DFT results

DFT-r2SCAN gives hexagonal LiTi$_3$N$_2$ [P6$_3$/mmc] a bulk modulus of 91 GPa.
DFT-PBEsol predicts that rhombohedral CsPd$_2$O$_3$ [R$\bar{3}$m] (temperature: 300, grain: 20) has a lattice thermal conductivity along c at 300 K by the Boltzmann equation in PBEsol of 1.55 W/(m K).
Boltzmann equation in r2SCAN predicts that monoclinic ZnRuO$_4$ [P2/c] has a share of the lattice thermal conductivity that is tunnelling between modes at 300 K by the Boltzmann equation in r2SCAN of 7.03 % and a mean width of the phonons, as a share of their frequency, in r2SCAN at 300 K of 2.5 %.
DFT-r2SCAN gives a (130)-oriented orthorhombic CrZn$_5$ surface [Cmmm] a surface energy of 1.1 J/m².
DFT-r2SCAN gives the (311) surface of Na6SnBr8 [Fm-3m] a surface energy of 0.3 J/m².
DFT-r2SCAN predicts that monoclinic Dy$_2$MgTiO$_6$ [P2$_1$/c] has a highest vibration at Γ, without the longitudinal shift of 703 cm⁻¹, a strongest Raman line between 700 and 1400 cm⁻¹ of 703 cm⁻¹, a scattering efficiency of the strongest Raman line between 700 and 1400 cm⁻¹ of 124.9 10⁻⁹ per cm and steradian, a share of the strongest Raman line between 700 and 1400 cm⁻¹ in the spectrum's area of 24 % and a scattering efficiency of all the Raman lines between 700 and 1400 cm⁻¹, longitudinal ones aside of 124.9 10⁻⁹ per cm and steradian.
DFT-HSE06 gives monoclinic AgP$_2$ (silver diphosphide) [P2$_1$/c] a magnetic moment of 0.0 μB per atom.
r2SCAN+rVV10 gives a (001)-oriented tetragonal Pd$_5$InSe$_2$ surface [I4/mmm] a surface energy of 0.3 J/m².
Boltzmann equation in r2SCAN+rVV10 predicts that monoclinic InSCl [P2$_1$/c] has a share of the lattice thermal conductivity that is tunnelling between modes at 300 K by the Boltzmann equation in r2SCAN of 15.00 %, a ratio of the best direction's lattice thermal conductivity to the worst's at 300 K by the Boltzmann equation in r2SCAN of 2.68, a lattice thermal conductivity in its worst direction at 300 K by the Boltzmann equation in r2SCAN of 0.64 W/(m K), a mean width of the phonons, as a share of their frequency, at 300 K by the Boltzmann equation in r2SCAN of 6.30 % and a mean lattice thermal conductivity in r2SCAN with dispersion forces at 300 K of 1.14 W/(m K).
r2SCAN+rVV10 predicts that orthorhombic LaRhSe$_3$ [Pnma] has a lattice thermal conductivity along a at 300 K by the Boltzmann equation in r2SCAN of 2.88 W/(m K), a lattice thermal conductivity along b at 300 K by the Boltzmann equation in r2SCAN of 7.44 W/(m K), a lattice thermal conductivity along c at 300 K by the Boltzmann equation in r2SCAN of 2.19 W/(m K), a free path beyond which half of the heat is carried at 300 K by the Boltzmann equation in r2SCAN of 25.5 nm, a mean lattice thermal conductivity with one isotope of each element at 300 K by the Boltzmann equation in r2SCAN of 4.26 W/(m K) and a share of the heat-carrying phonons' scattering that is by four-phonon collisions at 300 K by the Boltzmann equation in r2SCAN of 6.6 %.
r2SCAN+U predicts that trigonal LaBiMn$_4$O$_{12}$ [P$\bar{3}$1m] has a magnetic moment of 0.0 μB per atom.
DFT-r2SCAN predicts that monoclinic Mn$_3$Au$_{11}$ [C2/m] has a largest atomic moment of 4.31 μB, a magnetisation of 0.00 T, a size of the spin polarisation at Fermi level of 0.00 % and a lead of parallel spins over the best other order of -7 meV per magnetic atom.